DFT results

Crystal	Symmetry	System	Functional	Result
lead bismuth tantalum oxide (Pb2BiTaO6)	I4/m, #87	-	DFT (LDA)	lowest Γ-point phonon frequency excluding acoustic modes (imaginary reported as negative) -132.4 cm-1
t-zirconia	-	[001]–[100] shear strain: +3%	DFT (PBE)	elastic strain energy 0.368 meV atom⁻¹; shearing stress 0.343 GPa
Fe2Co2PtNi7 intermetallic	Pmm2, #25	(001) biaxial strain, ε∥ = +4.5%, ε⊥ = 0	EAM (force field)	elastic strain energy 45.00 meV atom⁻¹; mean in-plane stress σ∥ (positive = tensile) 12.47 GPa
dicesium trisulfide	Cmc21, #36	-	PW91	average electron effective mass 0.68 mₑ